First-principles data

According to r2SCAN+D3(BJ), WMo3S6Se2 in Imm2 (at 1 GPa) has an electron effective mass m* of 0.62 mₑ.

According to HSE06, LiNbTe₂ in P6₃/mmc has a calculated direct band gap of 1.298 eV and a reciprocal of the direction-averaged inverse hole effective mass of 0.718 mₑ.

At the r2SCAN level, LaPtPb₂Si in I4mm shows a unit-cell parameter a of 4.787 Å, a lattice constant c of 10.80 Å, a density of 10.41 g/cm³, an average nearest-neighbour interatomic distance of 2.725 Å, a shortest Pb–X distance (X in the first shell) of 2.794 Å and a longest Pb bond length in the first coordination shell of 2.930 Å.

At the TPSS level, CdZnGeSe₄ in I-4 ((001) in-plane biaxial strain of -1.5%) (remark: doubtful) shows a reciprocal of the direction-averaged inverse hole effective mass of 0.317 mₑ.

At the r2SCAN+D3(BJ) level, C₅H₁₀N₂O₇P₂ in P-1 (P = 4 GPa) (remark: doubtful) shows an electron effective mass m* of 4.26 mₑ.

At the HSE12s level, Mn₂Ir₃Ge in P6₃/mmc (remark: not the ground state) shows a volume per atom of 15.7 Å3/atom.

According to rVV10, CS2 in Cmce (at 1 GPa) (remark: doubtful) has an electron effective mass m* of 0.75 mₑ.

According to SevenNet-l3i5 (machine-learned potential), Mg2ZnAl in P63/mmc has a minimum optical phonon frequency ω_min at the Γ point (imaginary modes negative) of 21.21 1/cm.

According to r2SCAN, Ta₂WFe in P4/mmm (AFM, alternating (001) planes) has a total magnetic moment per atom of 0.00 μ_B/atom.

According to WC, CuAlF₆ in P-3 (remark: doubtful: it includes the strain energy of another functional's geometry) has a formation energy of -2.42 eV atom⁻¹.

According to HSE06+D3(BJ), C₆N₆O₃ in P2₁ has a calculated direct band gap of 3.922 eV.

According to r2SCAN, Hf₂GaSi₂ in Immm has a density of 9.614 g/cm³, an average nearest-neighbour interatomic distance of 2.563 Å, a unit-cell parameter a of 3.757 Å, a cell length b of 5.804 Å, a lattice constant c of 7.650 Å and an average distance from the Ga site to its 4 nearest neighbors of 2.546 Å.